Calculated properties

At the r2SCAN meta-GGA level, Ag2AlGaS4 in I-4, #82 (at 300 kelvin) shows a 50% thermal conductivity accumulation frequency of 33 1/cm and a 90% thermal conductivity accumulation frequency of 121 1/cm.